Simulation summary

Calculations on Ag3SbS4 (space group No. 31) with r²SCAN yield an electron mass (along a) of 0.14 m_e, an electron mass (along b) of 0.15 m_e and an electron mass (along c) of 0.15 m_e.

With r²SCAN, we obtain for FePt8Zn2 (space group No. 12) a states at the Fermi level per eV per atom of its element (Fe 3d) of 1.02, a states at the Fermi level per eV per atom of its element (Pt 5d) of 0.82 and a states at the Fermi level per eV per atom of its element (Zn 3d) of 0.013.

With r²SCAN, we obtain for La2MnPt4Si3 (space group No. 115) an elastic constant (C11) of 222 GPa, an elastic constant (C12) of 82.7 GPa, an elastic constant (C13) of 119 GPa, an elastic constant (C33) of 204 GPa, an elastic constant (C44) of 62.2 GPa and an elastic constant (C66) of 21.4 GPa.

With r2SCAN+rVV10 shifted to the HSE06 gap, we obtain for RbAg3GeS4 (space group No. 11) a refractive index at long wavelengths of 2.31, an electronic permittivity of 5.33, a refractive index at 589 nm of 2.46, a birefringence at long wavelengths of 0.114, a birefringence at 589 nm of 0.139 and an onset of direct absorption at 1 per μm of 2.61 eV.